rhombohedral Pd2PtCu4 (space group #166)
functional: r2SCAN
remark: −0.67 eV on another face
fluorine adsorption energy calculated with the r²SCAN functional: -0.20 eV

tetragonal CsSrCaLaMg8Al8N16 (space group #82)
functional: r2SCAN
shear modulus G: 83 GPa
tensile modulus: 207 GPa

tetragonal Ni3Ga3Al (space group #142)
functional: r2SCAN
crystal density: 7.53 g/cm^3
decomposition energy (negative if stable): 28 meV/atom
E_coh: 4.19 eV atom⁻¹
total density of states (TDOS) at E_F: 0.32 per eV per atom

trigonal Sc3Fe5Co (10-14) (space group #164)
functional: r2SCAN
γ_surf: 2.2 J/m2

cubic Ba2HfGeO6 (space group #225), K replacing Ba
functional: the study of a defect (r2SCAN, against HSE06's band edges, with one trapped carrier's self-interaction removed)
defect formation energy (DFE) with E_F at the center of the band gap, under defect-favoring growth conditions: -0.70 eV

monoclinic AgCdBeAlS4 (space group #7)
functional: HSE06
calculated smallest valence-to-conduction band separation at the same k-point: 3.37 eV

tetragonal Ba5Hg3O (space group #140)
functional: r2SCAN+rVV10
maximum atomic magnetic moment μ_max: 0.41 Bohr magnetons
spontaneous magnetization: 0.00 T
absolute spin polarisation at the Fermi level: 31 %
energetic preference for ferromagnetism over the lowest-lying alternative ordering: 68 meV per magnetic atom

KScZr2O2N2 (space group P63mc)
functional: r2SCAN
V/N: 13 A^3/atom

Bi3SCl7 (space group P3m1)
functional: r2SCAN+D4
V/N: 31 A^3/atom

cubic NaRh2Al (space group #225)
functional: r2SCAN
V/N: 14 A^3/atom

orthorhombic Si5O4N4 (space group #26)
functional: HSE06
calculated smallest valence-to-conduction band separation at the same k-point: 6.58 eV

orthorhombic GaThO (space group #63)
functional: PBEsol
calculated band-gap energy: 0.0 eV

Cr4ReB3 (space group I4/mcm), (001) surface
functional: r2SCAN
γ_surf: 2.8 J/m2

KNbO2 (space group P63/mmc)
functional: r2SCAN
V/N: 13 A^3/atom

monoclinic Bi2GeTeO8 (space group #5)
functional: HSE06
calculated smallest valence-to-conduction band separation at the same k-point: 3.80 eV
calculated band gap in the presence of spin-orbit coupling: 3.40 eV

CoIrPd8 (space group Cmmm)
functional: r2SCAN
compression modulus: 196 GPa